Sc2O3 [R-3]; CHGNet 0.3.0 (machine-learned potential); energy relative to the R-3c structure 48.10 meV/atom
beta-Ga₂O₃; MACE-MPA-0 (machine-learned potential); energy relative to the R-3c structure -28.20 meV/atom
CO₂ [P4₂/mnm], relaxed from P42/mnm; DFT-LDA; energy relative to the R-3c structure -3.38 meV/atom
LaNiO₃ [Imma]; LAK (remark: doubtful: it includes the strain energy of another functional's geometry); energy relative to the R-3c structure 0.19 meV/atom